Simulation summary

Task: estimate the transition-state theory on HSE06-D3(BJ)//r2SCAN+rVV10 with a ωB97M-V cluster correction result for the etch step (*Ge)SiF3 + H2O(g) → *GeH + SiF3(OH)(g) (H2O breaking the last Si-Ge back bond) on Ge(111) surface with each topmost Ge atom bonded to one H atom (1.25 nm² supercell) (remark: r2SCAN+rVV10 missed its lab check on barriers).
Answer: log10 of the reaction rate per free site in s⁻¹ from the gas phase at 1 Torr and 25 °C -19.6, log10 of the reaction rate per free site in s⁻¹ from the gas phase at 1 Torr and 250 °C -10.2, log10 of the reaction rate per free site in s⁻¹ from the gas phase at 1 Torr and 600 °C -5.0 and log base 10 of the per-second reaction rate constant of the adsorbed species at 25 °C -12.6

Q: What does transition-state theory on rev-vdW-DF2//r2SCAN+rVV10 give for the reaction O-Ta(NtBu)(NMe2)2* + NH3 → O-Ta(NtBu)(NH2)(NMe2)* + HNMe2 (co-reactant's ligand exchange; following O-H* + Ta(NtBu)(NMe2)3 → O-Ta(NtBu)(NMe2)2* + HNMe2; the grafted Ta is bonded to one O of the surface) on α-cristobalite SiO2(101) surface with 4.9 single silanol groups/nm² (1.63 nm² surface cell) (remark: r2SCAN+rVV10 missed its lab check on barriers; a lower path may exist)?
A: The log10 of the reaction rate per free site (s⁻¹) from the gas phase at 1 Torr and 100 °C is -1.3, the log10 of the reaction rate per free site (s⁻¹) from the gas phase at 1 Torr and 200 °C is -0.7, the log10 of the reaction rate per free site (s⁻¹) from the gas phase at 1 Torr and 300 °C is -0.2, the log10 of the reaction rate per free site (s⁻¹) from the gas phase at 1 Torr and 400 °C is 0.1, the base-10 log of the elementary-step rate constant, in s⁻¹, from the adsorbed initial state at 100 °C is 2.6 and the base-10 log of the elementary-step rate constant, in s⁻¹, from the adsorbed initial state at 200 °C is 4.8.